Computed values

* Ba2InO4 (I4/mmm): SevenNet-l3i5 (machine-learned potential) average volume per atom 17.9 A^3/atom